Sc2AlN3 [P-3m1] by DFT (LDA) → calculated bandgap energy 1.23 eV
CaLiNiP2 [I-4m2] by MACE-MPA-0 (machine-learned potential) (remark: without LO-TO splitting) → top zone-centre optical mode 460 cm-1
Ba2SrZr3O9 [Cmmm] by DFT-r2SCAN → cell volume per atom 14.7 Å^3/atom
CdHgPBr [Pmm2] by DFT-PBEsol (remark: doubtful) → hole conductivity effective mass (directional harmonic mean) 0.456 m_0
TiTaW2 [P4/mmm] by MS2 → cell volume per atom 16.0 Å^3/atom
Zn2PBr [R3m] by DFT (LDA) → cell volume per atom 22.2 Å^3/atom
In4Al2N5P [Cm] by PET-OMAD-S (machine-learned potential) → cell volume per atom 15.0 Å^3/atom
SiPb [I-4m2], with the lattice vectors of SiSn by RPBE → density of states N(E) averaged over approximately EF ± 0.2 eV 0.402 states/eV per atom, average vF 12.87 10⁵ m/s